Computed values

Crystal & Symmetry & Functional & Result \\
\hline
C6H11Cl3O2 & No. 4 & r2SCAN+rVV10 & nearest neighbours (H–O) 0.98 Å; nearest neighbours (C–H) 1.09 Å; nearest neighbours (C–Cl) 1.80 Å \\
F8NaYZn2 & No. 97 & r2SCAN & nearest neighbours (Zn–F) 1.96 Å; nearest neighbours (Y–F) 2.27 Å; nearest neighbours (Na–F) 2.37 Å \\
LaMg4Zn8 & No. 139 & r2SCAN & nearest neighbours (Zn–Zn) 2.59 Å; nearest neighbours (Mg–Zn) 2.83 Å; nearest neighbours (La–Mg) 3.27 Å \\
C7H5BiMoO2 & No. 15 & r2SCAN+rVV10 & nearest neighbours (H–C) 1.08 Å; nearest neighbours (C–O) 1.16 Å; nearest neighbours (Mo–C) 1.96 Å; nearest neighbours (Bi–Bi) 2.86 Å \\
Co3Ni2 & No. 166 & r2SCAN & nearest neighbours (Co–Co) 2.47 Å; nearest neighbours (Ni–Ni) 2.47 Å \\
Fe4Ni3 & P-1 & r2SCAN & nearest neighbours (Ni–Ni) 2.47 Å; nearest neighbours (Fe–Ni) 2.48 Å \\
MnNi3Ga & C2/c & r2SCAN & nearest neighbours (Ni–Ga) 2.46 Å; nearest neighbours (Mn–Ni) 2.48 Å \\
As2GaNi7 & No. 139 & r2SCAN & nearest neighbours (Ni–As) 2.33 Å; nearest neighbours (Ni–Ga) 2.50 Å; nearest neighbours (Ni–Ni) 2.50 Å \\
In2NiPt9 & No. 123 & r2SCAN & nearest neighbours (Ni–Pt) 2.71 Å; nearest neighbours (Pt–Pt) 2.71 Å; nearest neighbours (Pt–In) 2.81 Å \\
Cs5O4Pm & No. 59 & r2SCAN+rVV10 & nearest neighbours (Pm–O) 2.24 Å; nearest neighbours (Cs–O) 2.83 Å \\
AgAsMg & No. 62 & r2SCAN & nearest neighbours (Ag–As) 2.62 Å; nearest neighbours (Mg–As) 2.72 Å \\
Ag2Cl9PuRb3 & No. 12 & r2SCAN+rVV10 & nearest neighbours (Ag–Cl) 2.56 Å; nearest neighbours (Pu–Cl) 2.61 Å; nearest neighbours (Rb–Cl) 3.31 Å \\